orthorhombic HgZnSTe (I2_12_12_1, orthorhombic), -0.75% uniaxial strain along [001] | DFT (r2SCAN) | longest distance from S to its first shell of neighbours: 2.608 Å | mean transverse strain: 0.299 %
monoclinic Al4Se3S3 (Cm, monoclinic), -0.5% uniaxial strain along [001] | r2SCAN+D3(BJ) | longest distance from S to its first shell of neighbours: 2.370 Å | mean transverse strain: 0.117 %
monoclinic InAsS (P2_1/m, monoclinic), +0.8% uniaxial strain along [100] | DFT (r2SCAN) | longest distance from S to its first shell of neighbours: 2.968 Å
monoclinic HfZr2S2Se2Te2 (Cm, monoclinic), -1.2% biaxial strain in the (001) plane | r2SCAN+D3(BJ) | longest distance from S to its first shell of neighbours: 2.580 Å | strain normal to the (001) plane: 0.541 %
orthorhombic InGaS2Se (Cmc2_1, orthorhombic), -0.75% uniaxial strain along [010] | r2SCAN+D3(BJ) | longest distance from S to its first shell of neighbours: 2.709 Å | mean transverse strain: 0.088 %
orthorhombic copper(I) tetrathiophosphate (Pmn2_1, orthorhombic), -0.8% biaxial strain in the (001) plane | DFT (r2SCAN) | longest distance from S to its first shell of neighbours: 2.310 Å | strain normal to the (001) plane: 0.468 %
mohite (dicopper tin trisulfide), -0.5% uniaxial strain along [001] | DFT (PBEsol) | longest distance from S to its first shell of neighbours: 2.519 Å | mean transverse strain: 0.165 %